Computed values

When RuOF4* + AlH3* → AlH3F* + RuOF3* on Ru(0001) is calculated with RPBE//rev-vdW-DF2, the Ea relative to separately adsorbed reactants is 0.31 eV.